DFT results

AuCuGa2O4 (P-6m2, hexagonal), point defect Ag_Cu, site fraction 1/4 | BEEF-vdW | substitutional energy: 0.54 eV
Ge11C (C2, monoclinic), point defect Al_Ge (site 6 of 6), site fraction 1/22 | DFT-HSE06 (remark: doubtful: it includes the strain energy of another functional's geometry) | substitutional energy: -0.19 eV
ScHf4Zn5 (P4/mmm, tetragonal), point defect W_Sc, site fraction 1/4 | DFT-r2SCAN | substitutional energy: 2.14 eV
rock-salt HfC, point defect Sb_Hf, site fraction 1/16 | DFT-HSE06 (remark: doubtful: it includes the strain energy of another functional's geometry) | substitutional energy: 6.77 eV
CaTaPd6 (P4/mmm), Cu substituting for Pd (next to 4 Ca and 8 Pd), 1 in 24 | DFT-HSE06 (remark: doubtful) | substitutional energy: 0.88 eV
Ca3ZnAl3Sn2 (P31m, trigonal), point defect Sb_Sn, site fraction 1/12 | r2SCAN+D3(BJ)-ATM | substitutional energy: -0.54 eV
MnCo2Sn (Fm-3m, cubic), point defect Na_Sn, site fraction 1/8 | DFT-r2SCAN | substitutional energy: 4.07 eV
Sr3NbTi2O9 (P-3m1), Cl substituting for O (next to 2 Ti), 1 in 27 | DFT-r2SCAN | substitutional energy: 3.77 eV
MnGaGe (P4/nmm), Pt substituting for Ge, 1 in 8 | DFT-r2SCAN (remark: doubtful: it includes the strain energy of another functional's geometry) | substitutional energy: -0.98 eV
stannite Cu2CdSnS4 (I-42m, tetragonal), point defect Pd_Cu, site fraction 1/8 | r2SCAN+rVV10 | substitutional energy: 1.06 eV
Pt4Cu3 (R3), Pd substituting for Pt (site 1 of 2), 1 in 16 | DFT-HSE06 | substitutional energy: 0.04 eV
wolframite-type GaTaO4 (P2/c, monoclinic), point defect Gd_Ta, site fraction 1/4 | DFT-r2SCAN | substitutional energy: 4.64 eV
Ga2Te5 (I4/m), Pb substituting for Ga, 1 in 16 | WC (remark: doubtful: it includes the strain energy of another functional's geometry) | substitutional energy: 0.99 eV
LaCu2Ga3 (P6/mmm, hexagonal), point defect Pb_Ga, site fraction 1/18 | PET-MAD-S 1.6 (machine-learned potential) | substitutional energy: 1.13 eV
Ge3Si2 (Imm2, orthorhombic), point defect P_Si (site 2 of 4), site fraction 1/20 | r2SCAN+rVV10 (remark: doubtful: it includes the strain energy of another functional's geometry) | substitutional energy: 0.63 eV
SiGe (Cmc21), Bi substituting for Ge (next to 3 Ge and 1 Si), 1 in 18 | PET-MAD-S 1.6 (machine-learned potential) | substitutional energy: 1.05 eV
NbS3-I, point defect Mo_Nb (site 1 of 2), site fraction 1/8 | N12 (remark: doubtful: it includes the strain energy of another functional's geometry) | substitutional energy: 1.79 eV
Ta3CN2 (P-6m2, hexagonal), point defect Si_C, site fraction 1/8 | BLYP (remark: doubtful: it includes the strain energy of another functional's geometry) | substitutional energy: 3.85 eV
NbV4B6 (Cmmm), Fe substituting for V (site 2 of 2), 1 in 16 | DFT-HSE06 (remark: doubtful: it includes the strain energy of another functional's geometry) | substitutional energy: 2.08 eV
MgBi2O6 (P4_2/mnm, tetragonal), point defect Li_Bi, site fraction 1/8 | DFT-HSE06 (remark: doubtful: it includes the strain energy of another functional's geometry) | substitutional energy: 5.65 eV
TiTaC (R3m, rhombohedral), point defect Sn_Ta (site 1 of 2), site fraction 1/8 | AM05 (remark: doubtful: it includes the strain energy of another functional's geometry) | substitutional energy: 2.67 eV
ilmenite-type NiTiO3, point defect Mo_Ti, site fraction 1/8 | r2SCAN+rVV10 (remark: not the ground state; doubtful) | substitutional energy: 4.39 eV
Fe3Co (C2/m, monoclinic), point defect Ni_Fe (site 2 of 3), site fraction 1/24 | DFT-PBEsol | substitutional energy: 0.37 eV
In3GaAs4 (Pmm2, orthorhombic), point defect Al_In (site 2 of 2), site fraction 1/12 | PET-OMAD-S (machine-learned potential) | substitutional energy: -0.42 eV
Sr2Pd4ZnP3 (P-4m2, tetragonal), point defect Cd_Pd (site 1 of 3), site fraction 1/16 | DFT-HSE06 | substitutional energy: 0.95 eV
Ca3IrNi6B2 (C2/m, monoclinic), point defect C_B, site fraction 1/6 | PET-MAD-S 1.6 (machine-learned potential) | substitutional energy: 0.80 eV
Hf2V3Fe (R-3m, rhombohedral), point defect Sc_Hf, site fraction 1/8 | SOGGA | substitutional energy: 0.77 eV
Tl4PbTe3 (I4/mcm), Cl substituting for Te (8-fold site), 1 in 12 | PET-OMat-S (machine-learned potential) | substitutional energy: -1.05 eV
Ag6SiSO8 (I4_1/amd, tetragonal), point defect Hg_Ag (5-fold site), site fraction 1/12 | SCAN+rVV10 (remark: doubtful: it includes the strain energy of another functional's geometry) | substitutional energy: 0.41 eV
LaRh6Ge3As (P-6m2, hexagonal), point defect Zn_Ge, site fraction 1/9 | rVV10 (remark: doubtful: it includes the strain energy of another functional's geometry) | substitutional energy: 0.76 eV
NbRh (P4/mmm, tetragonal), point defect Ta_Nb, site fraction 1/16 | SevenNet-0 (machine-learned potential) | substitutional energy: -0.20 eV
Zr3Co8In (P3m1, trigonal), point defect Pd_Co (site 2 of 4), site fraction 1/24 | N12 (remark: doubtful: it includes the strain energy of another functional's geometry) | substitutional energy: -0.15 eV